Computed values

In0.0625Ga0.9375P0.3125Sb0.6875/Hg0.1875Zn0.8125Se0.625Te0.375 on InP(110) by HSE06 + SOC (remark: this method failed a lab check: barrier for electrons) => electron barrier from the first layer into the second -0.353 eV
In0.1875Ga0.8125As0.625Sb0.375/In0.375Ga0.625P0.375Sb0.625 on In0.75Ga0.25As(001) by HSE06 + SOC => electron barrier from the first layer into the second 0.325 eV, theoretical second layer's gap 0.702 eV
GaP0.6875Sb0.3125/AlAs heterojunction on GaAs(001) by HSE06 + SOC (remark: the electron barrier from the first layer into the second and hole barrier from the first layer into the second missed their lab checks) => electron barrier from the first layer into the second -0.279 eV